With r²SCAN, we obtain for the Mg-Fe-Al compound MgFe₂Al₅ [Pnnm] a maximum local magnetic moment of 1.62 Bohr magnetons, a saturation magnetization of 0.27 T, a magnitude of the spin polarisation P at the Fermi energy of 76 % and an energy of the lowest non-ferromagnetic order relative to the ferromagnetic state of 35 meV per magnetic atom.
With r²SCAN, we obtain for the Y-Ni compound Y₁₂Ni₇ [Im-3] a maximum local magnetic moment of 0.19 Bohr magnetons, a saturation magnetization of 0.11 T, a magnitude of the spin polarisation P at the Fermi energy of 15 % and an energy of the lowest non-ferromagnetic order relative to the ferromagnetic state of 43 meV per magnetic atom.
Calculations on K₃Cr₄F₁₂ (potassium chromium fluoride) [R-3m] with r2SCAN+U+rVV10 yield a maximum local magnetic moment of 3.14 Bohr magnetons, a saturation magnetization of 0.57 T and an energy of the lowest non-ferromagnetic order relative to the ferromagnetic state of 3 meV per magnetic atom.
With r²SCAN, we obtain for LiScCl3 [P-1] (remark: the magnetic order is undecided) a maximum local magnetic moment of 0.62 Bohr magnetons, a saturation magnetization of 0.00 T and an energy of the lowest non-ferromagnetic order relative to the ferromagnetic state of -1 meV per magnetic atom.
With PBE+U, we obtain for NiVO(PO₄) [C2/c] a maximum local magnetic moment of 1.73 Bohr magnetons, a saturation magnetization of 0.52 T and an energy of the lowest non-ferromagnetic order relative to the ferromagnetic state of 1 meV per magnetic atom.
Calculations on KCuCrF₆ (potassium copper chromium fluoride) [P4mm] with r2SCAN+U yield a maximum local magnetic moment of 2.33 Bohr magnetons, a saturation magnetization of 0.00 T and an energy of the lowest non-ferromagnetic order relative to the ferromagnetic state of -45 meV per magnetic atom.
With r2SCAN+U, we obtain for RbCo₂F₇ (rubidium cobalt fluoride) [P2/c] a maximum local magnetic moment of 3.09 Bohr magnetons, a saturation magnetization of 0.00 T and an energy of the lowest non-ferromagnetic order relative to the ferromagnetic state of -105 meV per magnetic atom.
Calculations on Mn3InCr2O9 [P63cm] with r²SCAN yield a maximum local magnetic moment of 3.08 Bohr magnetons, a saturation magnetization of 0.74 T and an energy of the lowest non-ferromagnetic order relative to the ferromagnetic state of -78 meV per magnetic atom.
Calculations on K₂CoI₄ (potassium cobalt iodide) [I-42m] with r²SCAN yield a maximum local magnetic moment of 2.49 Bohr magnetons, a saturation magnetization of 0.09 T and an energy of the lowest non-ferromagnetic order relative to the ferromagnetic state of 0.0 meV per magnetic atom.
With r²SCAN, we obtain for EuCO₃ [Pmmn] a maximum local magnetic moment of 6.80 Bohr magnetons, a saturation magnetization of 1.42 T and an energy of the lowest non-ferromagnetic order relative to the ferromagnetic state of 2 meV per magnetic atom.
With GGA-PBE, we obtain for Li₄Fe₂O₇(O₂) [P1] a maximum local magnetic moment of 1.17 Bohr magnetons, a saturation magnetization of 0.00 T and an energy of the lowest non-ferromagnetic order relative to the ferromagnetic state of -19 meV per magnetic atom.
Calculations on CuUO₄ (copper uranium oxide) [P2₁/c] with r2SCAN+U yield a maximum local magnetic moment of 0.64 Bohr magnetons, a saturation magnetization of 0.00 T and an energy of the lowest non-ferromagnetic order relative to the ferromagnetic state of -6 meV per magnetic atom.
With r2SCAN+rVV10, we obtain for KOs₂O₅(OH) [C2] a maximum local magnetic moment of 0.93 Bohr magnetons and a saturation magnetization of 0.00 T.
Calculations on GdNi₃B₂ (gadolinium nickel boride) [P6/mmm] with r²SCAN yield a maximum local magnetic moment of 7.12 Bohr magnetons, a saturation magnetization of 1.36 T, a magnitude of the spin polarisation P at the Fermi energy of 32 % and an energy of the lowest non-ferromagnetic order relative to the ferromagnetic state of 17 meV per magnetic atom.
With r2SCAN+rVV10, we obtain for NaMnC₄Sb [Cmcm] a maximum local magnetic moment of 4.17 Bohr magnetons, a saturation magnetization of 0.00 T, a magnitude of the spin polarisation P at the Fermi energy of 0.0 % and an energy of the lowest non-ferromagnetic order relative to the ferromagnetic state of -246 meV per magnetic atom.
Calculations on ScMn6Ga4Sn2 [P6/mmm] with r²SCAN yield a maximum local magnetic moment of 3.44 Bohr magnetons, a saturation magnetization of 0.00 T, a magnitude of the spin polarisation P at the Fermi energy of 0.0 % and an energy of the lowest non-ferromagnetic order relative to the ferromagnetic state of -40 meV per magnetic atom.
With r2SCAN+U, we obtain for MnScTiO₄ (manganese scandium titanium oxide) [Imma] a maximum local magnetic moment of 4.22 Bohr magnetons, a saturation magnetization of 0.00 T and an energy of the lowest non-ferromagnetic order relative to the ferromagnetic state of -23 meV per magnetic atom.
In experiments on CsFeF3 (6H, P63/mmc), the saturation moment per atom is 0.28 μB. With GGA-PBE, we obtain for CsFeF₃ (cesium iron fluoride) [Imm2] a maximum local magnetic moment of 3.40 Bohr magnetons, a saturation magnetization of 0.49 T and an energy of the lowest non-ferromagnetic order relative to the ferromagnetic state of 3 meV per magnetic atom.
With r2SCAN+U+rVV10, we obtain for Fe(OH)3·H2O [Cc] a maximum local magnetic moment of 4.00 Bohr magnetons, a saturation magnetization of 0.00 T and an energy of the lowest non-ferromagnetic order relative to the ferromagnetic state of -119 meV per magnetic atom.
With r²SCAN, we obtain for Yb₂FeP₂ (ytterbium iron phosphide) [Cmc2₁] a maximum local magnetic moment of 2.66 Bohr magnetons, a saturation magnetization of 0.00 T, a magnitude of the spin polarisation P at the Fermi energy of 0.0 % and an energy of the lowest non-ferromagnetic order relative to the ferromagnetic state of -83.4 meV per magnetic atom.
With GGA-PBEsol, we obtain for V₆Ni₁₆Si₇ (vanadium nickel silicide) [Fm-3m] (remark: the magnetic order is undecided) a maximum local magnetic moment of 0.59 Bohr magnetons, a saturation magnetization of 0.00 T, a magnitude of the spin polarisation P at the Fermi energy of 0.0 % and an energy of the lowest non-ferromagnetic order relative to the ferromagnetic state of -4 meV per magnetic atom.
With r²SCAN, we obtain for the Sc-Co-Ni compound ScCoNi₄ [F-43m] a maximum local magnetic moment of 1.89 Bohr magnetons, a saturation magnetization of 0.52 T, a magnitude of the spin polarisation P at the Fermi energy of 72 % and an energy of the lowest non-ferromagnetic order relative to the ferromagnetic state of 87.9 meV per magnetic atom.
Calculations on the Li-Mn-Au compound Li₂Mn₄Au₃ [Amm2] with r²SCAN yield a maximum local magnetic moment of 4.12 Bohr magnetons, a saturation magnetization of 0.00 T, a magnitude of the spin polarisation P at the Fermi energy of 0.0 % and an energy of the lowest non-ferromagnetic order relative to the ferromagnetic state of -276.2 meV per magnetic atom.
Calculations on pyrochlore Cd₂Ir₂O₇ with r²SCAN (remark: the magnetic order is undecided) yield a maximum local magnetic moment of 0.45 Bohr magnetons, a saturation magnetization of 0.08 T and a magnitude of the spin polarisation P at the Fermi energy of 30 %.
Calculations on Li₂Mn₃V₂Cl₁₂ (lithium manganese vanadium chloride) [P312] with GGA-PBE yield a maximum local magnetic moment of 4.34 Bohr magnetons, a saturation magnetization of 0.26 T and an energy of the lowest non-ferromagnetic order relative to the ferromagnetic state of -47.8 meV per magnetic atom.
Calculations on CoFe2S6 [Pnnm] with r2SCAN+rVV10 yield a maximum local magnetic moment of 1.00 Bohr magnetons, a saturation magnetization of 0.09 T, a magnitude of the spin polarisation P at the Fermi energy of 100 % and an energy of the lowest non-ferromagnetic order relative to the ferromagnetic state of 21.7 meV per magnetic atom.
Calculations on K2MnF5 [C2/m] with r2SCAN+U yield a maximum local magnetic moment of 3.27 Bohr magnetons, a saturation magnetization of 0.00 T and an energy of the lowest non-ferromagnetic order relative to the ferromagnetic state of -33 meV per magnetic atom.
Calculations on Cs₂Fe₂OCl₆ [P-1] with r2SCAN+U+rVV10 yield a maximum local magnetic moment of 3.56 Bohr magnetons, a saturation magnetization of 0.00 T and an energy of the lowest non-ferromagnetic order relative to the ferromagnetic state of -175.2 meV per magnetic atom.
With r2SCAN+U+rVV10, we obtain for FeIrSeCl₅ [P-1] (remark: the magnetic order is undecided) a maximum local magnetic moment of 3.55 Bohr magnetons, a saturation magnetization of 0.00 T and an energy of the lowest non-ferromagnetic order relative to the ferromagnetic state of 0.0 meV per magnetic atom.
Calculations on Rb₂Co₃F₁₂ (rubidium cobalt fluoride) [P-1] with r2SCAN+U (remark: the magnetic order is undecided) yield a maximum local magnetic moment of 3.03 Bohr magnetons, a saturation magnetization of 0.00 T and an energy of the lowest non-ferromagnetic order relative to the ferromagnetic state of -5 meV per magnetic atom.
Calculations on Sr₂Fe(CN)₂ [Amm2] with r²SCAN yield a maximum local magnetic moment of 2.06 Bohr magnetons, a saturation magnetization of 0.00 T, a magnitude of the spin polarisation P at the Fermi energy of 0.0 % and an energy of the lowest non-ferromagnetic order relative to the ferromagnetic state of -54.5 meV per magnetic atom.
With r2SCAN+U, we obtain for Ba3Co3O8 [Amm2] a maximum local magnetic moment of 2.72 Bohr magnetons, a saturation magnetization of 0.00 T and an energy of the lowest non-ferromagnetic order relative to the ferromagnetic state of -29 meV per magnetic atom.